Simulation summary

With r2SCAN with independent particles and HSE06's gap, at 589 nm, we obtain for lutetium tellurate [P4_2/mnm] a double refraction at 589 nm (if that is longer than the direct-gap wavelength) of 0.084 and a real part of the refractive index at 589 nm (provided the direct gap exceeds the photon energy) of 1.95.